Simulation summary

| formula | space group | case | functional | reflectance at 850 nm [%] | plasmonic quality factor −ε1/ε2 at 850 nm | L* | CIELAB red–green component | b* | metric chroma (C*) |
|---|---|---|---|---|---|---|---|---|---|
| Cu2TiTe3 | C2/m | wavelength: 850, thickness: 10 | r2SCAN+rVV10 | 43 | 0.00 | 71 | 0.00 | 0.0 | 0.0 |